{"formula": "CrFeO3", "sg": "R32, #155", "case": "+2.25% biaxial strain in the (11-20) plane, other dimensions held", "xc": "PBE", "avg. NN distance rNN [Å]": 1.978, "minimum distance from Cr to its nearest neighbors [Å]": 1.969, "d_max from Cr to its first coordination shell [Å]": 2.065}
{"formula": "Hf3Cr2Al3", "sg": "P63/mcm, #193", "xc": "MACE-MPA-0 (machine-learned potential)", "atomic volume [Å³/atom]": 16.9}
{"formula": "HfNb2N3", "sg": "P-3m1, #164", "case": "at 7.5 GPa", "xc": "r2SCAN", "atomic volume [Å³/atom]": 10.7}
{"formula": "Cu2ScGaO4", "sg": "P-3m1, #164", "xc": "GW (G0W0@PBE)", "computed minimum direct energy gap [eV]": 2.892}
{"formula": "Sc4GaN5", "sg": "C2/m, #12", "xc": "PBEsol", "formation energy per atom [eV atom⁻¹]": -1.65}
{"formula": "LiAg", "sg": "Cmcm, #63", "xc": "r2SCAN", "electronic density of states near the Fermi level (within about 0.2 eV) [states/eV per atom]": 0.261, "mean carrier speed at the Fermi energy [10⁵ m/s]": 10.05}
{"formula": "Mn6SnGeC2", "sg": "P4/mmm, #123", "xc": "PET-OMat-S (machine-learned potential)", "B0 [GPa]": 109}
{"formula": "BAlSbAs", "sg": "P1", "xc": "PET-MAD-S 1.6 (machine-learned potential)", "Hill shear modulus [GPa]": 50.39, "Young's modulus (Voigt–Reuss–Hill average) [GPa]": 123.5, "max. Γ phonon freq. (computed cell) [cm^-1]": 580.7, "relative energy vs. the Pm ordering with 50% heteroatomic pairs [meV atom⁻¹]": -48.30}
{"formula": "Si2GeSn", "sg": "Cm, #8", "case": "-1% uniaxial strain along [100]", "xc": "MACE-MPA-0 (machine-learned potential)", "atomic volume [Å³/atom]": 24.2}
{"formula": "β-cristobalite silicon dioxide", "sg": "I-42d, #122", "case": "+1% biaxial strain in the (001) plane", "xc": "non-SCC DFTB (tight binding)", "strain-induced change in total energy [meV atom⁻¹]": 0.346, "mean in-plane normal stress in the tension-positive convention [GPa]": 0.399}
{"formula": "Au3CdSn", "sg": "P3m1, #156", "case": "+3.6% shear strain between [11-20] and [0001]", "xc": "LDA", "electronic density of states near the Fermi level (within about 0.2 eV) [states/eV per atom]": 0.263, "strain-induced change in total energy [meV atom⁻¹]": 2.660, "shear stress component [GPa]": 1.163}
{"formula": "TaZr3C4", "sg": "P-6m2, #187", "xc": "MACE-MPA-0 (machine-learned potential)", "elastic modulus C44 [GPa]": 122.1}
{"formula": "CdZnO2", "sg": "P3m1, #156", "xc": "r2SCAN", "vt (polycrystal) [km s⁻¹]": 1.993, "ΘD (elastic) [K]": 279.4}
{"formula": "BaCaTi2O6", "sg": "Fm-3m, #225", "case": "+2.4% biaxial strain in the (001) plane", "xc": "PBEsol", "electron band mass [m_0]": 0.57}
{"formula": "RhNiAl2", "sg": "P4/mmm, #123", "case": "+2.4% uniaxial strain along [001], other dimensions held", "xc": "PBEsol", "electronic density of states near the Fermi level (within about 0.2 eV) [states/eV per atom]": 0.421, "mean carrier speed at the Fermi energy [10⁵ m/s]": 4.701, "strain-induced change in total energy [meV atom⁻¹]": 5.163, "longitudinal stress in uniaxial tension (+) or compression (−) [GPa]": 5.399}
{"formula": "Co3Ni5B4", "sg": "Amm2, #38", "case": "at 8 GPa", "xc": "PBE", "d_max from Ni to its first coordination shell [Å]": 2.680, "volumetric strain [%]": -2.884}